With DFT-r2SCAN, we obtain for an O atom (bonded to 1 In and 2 Ga; 2.66 Å from the defect) at an O vacancy (charge 0; the missing O was bonded to 3 Ga; nearest metals Ga at 1.5 Å, Ga at 1.7 Å, Ga at 1.9 Å, Ga at 3.6 Å and Ga at 3.6 Å) in a-In-Ga-O (cation ratio In:Ga = 1:5) (remark: such values missed their lab check; a learned potential made the glass) a ¹⁷O NMR quadrupolar coupling parameter C_Q of -5.95 MHz and a η_Q of 0.53.